formula, space group, system, theory, remark, result
LaPt3Al2, Cmcm, "(110) surface, 12.7 Å film", HSE, -, work function 3.7 eV
tetragonal ZrRhCuSi₂, I4̄m2, "Zn(Cu), 1 of 5 replaced", SOGGA11, -, density of states within about 0.4 eV of the Fermi level 0.463 states/eV per atom
hcp silver, P6₃/mmc, "Hf(Ag), 1 of 36 replaced", r²SCAN, doubtful, substitution energy 0.5 eV
trigonal InSnBi, P3m1, "neutral V(Bi), 27-atom supercell", GGA-PBEsol, -, mean outward shift of the defect site's first shell of neighbours -0.090 Å; largest shift of a host atom 0.192 Å
rhombohedral Ni₃AuSn₆, R3̄m, "(112̄0) surface, film thickness 6.4 Å", HSE, -, work function 4.5 eV
orthorhombic Hf₄NiPtSi₆, Fmm2, -, HSE, doubtful: it includes the strain energy of another functional's geometry, energy of formation -0.7 eV/atom
La5PtZn4, P4/mmm, -, optB88-vdW, doubtful: it includes the strain energy of another functional's geometry, energy of formation -0.5 eV/atom
trigonal ordered K₀.₅Na₀.₅GeAs, P3m1, "(112̄0) surface, film thickness 3.8 Å", GGA-PBEsol, -, electron affinity 2.4 eV
monoclinic RhBr₃ (rhodium(III) bromide), C2/m, "two-dimensional structure, layer count 1", rVV10, -, hole mass (harmonic mean over directions) 2.780 m_e
YNiP2, I-4m2, "(100) surface, 5.7 Å film", r²SCAN+rVV10, -, density of states within about 0.2 eV of the Fermi level 0.534 states/eV per atom
monoclinic ScSbS₃, P2₁/m, "two-dimensional structure, 2L", r²SCAN+D3(BJ), -, ionization energy 5.7 eV
tetragonal FeCo₂Al₃, P4/mmm, "(110) surface, film thickness 4.0 Å", GAM, -, density of states within about 0.2 eV of the Fermi level 1.242 states/eV per atom; spin polarisation near the Fermi level -54.45 %; largest spin moment on one atom 2.516 μB
rhombohedral Sc₂S₃ (scandium(III) sulfide), R3̄, "neutral Scᵢ, 30-atom supercell", GGA-PBEsol, doubtful, net spin moment of the cell 0.155 μB; largest spin moment on one atom 0.028 μB
monoclinic In₆Bi₂SbSe₃, C2/m, -, r²SCAN, doubtful: the cell and its end members may not have kept one structure, energy of mixing from In2SbSe and In2BiSe in the P4/mmm structure 0.107 meV/atom
hexagonal Ti₃Ta₂Ge₃, P6₃/mcm, "neutral V(Ti), 32 atoms per supercell, pure elements as reference", MACE-MPA-0 (machine-learned potential), -, defect formation energy 2.6 eV
rhombohedral RhMn₃Te₈, R3̄m, "two-dimensional structure, layer count 1", LDA, -, work function 5.1 eV